Simulation summary

Formula, Space group, Case, Theory, Average nearest-neighbor distance ⟨dNN⟩ [angstrom], Film thickness (nucleus to nucleus) [angstrom], Minimum distance between any two atoms [angstrom]
NaHg2, "P6/mmm, no. 191", "(10-10) face, 13.5 Å thick film", GGA-PBE, 3.150, 12.44, 3.009
HfO2, Pbca, "(001) surface, 5.1 Å film", GGA-PBE, 2.020, 4.263, 1.956